Task: estimate the r²SCAN molecular dynamics result for one impact of a neutral 25 eV H atom on clean Mo(110) surface (normal impact on a slab at 0 K, aimed 0.1 Å away from the topmost Mo, with a top Mo atom 0.10 Å off the incident axis and another Mo, 2.1 Å deep, 1.47 Å off it, signed depth from the topmost host atom, negative outward) (remark: one trajectory, not a mean; leaves out the loss to the electrons, which may be larger).
Answer: projectile d_NN (t = 5.2 fs) 1.87 angstrom and projectile d_NN (t = 6.1 fs) 2.51 angstrom

Q: What does ωB97M-V//ωB97X-D3(BJ) give for the gas-phase abstraction BBr3 + SiH3 → BBr2 + SiH3Br?
A: The reaction enthalpy ΔH_r (298 K) is 30.3 kJ mol⁻¹, the Δ_rG(100 °C, 1 bar) is 24.7 kJ mol⁻¹, the Δ_rG(200 °C, 1 bar) is 23.2 kJ mol⁻¹, the Δ_rG(300 °C, 1 bar) is 21.9 kJ mol⁻¹ and the Δ_rG(400 °C, 1 bar) is 20.5 kJ mol⁻¹.